{"formula": "Nb2AsP", "sg": "Imm2", "xc": "PBE", "lattice constant a [Å]": 3.384, "lattice constant b [Å]": 3.432, "lattice constant c [Å]": 11.59, "density [g/cm³]": 7.197, "mean distance to the nearest neighbour [Å]": 2.565, "shortest distance from P to its first shell of neighbours [Å]": 2.537}
{"formula": "WTiCN", "sg": "P-3m1", "case": "+0.75% biaxial strain in the (0001) plane", "xc": "PBEsol", "lattice constant a [Å]": 2.934, "lattice constant c [Å]": 10.96, "density [g/cm³]": 10.48, "mean distance to the nearest neighbour [Å]": 2.158, "shortest distance from W to its first shell of neighbours [Å]": 2.159, "longest distance from W to its first shell of neighbours [Å]": 2.224}
{"formula": "MgZn2O3", "sg": "Imm2", "xc": "PBE", "lattice constant a [Å]": 3.278, "lattice constant b [Å]": 9.798, "lattice constant c [Å]": 4.599, "density [g/cm³]": 4.566, "mean distance to the nearest neighbour [Å]": 1.991}
{"formula": "zinc-blende GaSb", "sg": "F-43m", "measured": "a = 6.096 Å (zincblende, 298 K), density = 5.61 g/cm³ (cubic)", "xc": "PBE", "lattice constant a [Å]": 6.214, "density [g/cm³]": 5.302, "mean distance to the nearest neighbour [Å]": 2.691}